Crystal  System  Functional  Remark  Result
an isolated pair of neutral F and I atoms  lowest electronic state found, relative to the separate atoms  scalar-relativistic LDA  not checked against measurements  E_int at R = 1.8 Å -4.120 eV
an isolated pair of neutral Ga and Xe atoms  lowest electronic state found, relative to the separate atoms  scalar-relativistic LDA  not checked against measurements  E_int at R = 0.3 Å 9934.2 eV; E_int at R = 0.35 Å 6706.7 eV; E_int at R = 0.4 Å 4715.5 eV; E_int at R = 0.45 Å 3317.6 eV; E_int at R = 0.5 Å 2386.2 eV; E_int at R = 0.6 Å 1334.3 eV
isolated neutral Y–Y atom pair  pair energy minus the sum of the isolated-atom energies, lowest state found  scalar-relativistic r2SCAN  not checked against measurements  E_int at R = 1.3 Å 59.97 eV; E_int at R = 1.4 Å 39.90 eV; E_int at R = 1.5 Å 26.45 eV; E_int at R = 1.6 Å 17.35 eV; E_int at R = 1.8 Å 7.073 eV; E_int at R = 2 Å 2.248 eV
Se + Kr system (two neutral atoms in free space)  pair energy minus the sum of the isolated-atom energies, lowest state found  scalar-relativistic Hartree-Fock  not checked against measurements  E_int at R = 0.7 Å 621.6 eV; E_int at R = 0.8 Å 375.5 eV; E_int at R = 0.9 Å 241.3 eV; E_int at R = 1 Å 161.0 eV; E_int at R = 1.1 Å 109.2 eV; E_int at R = 1.2 Å 74.25 eV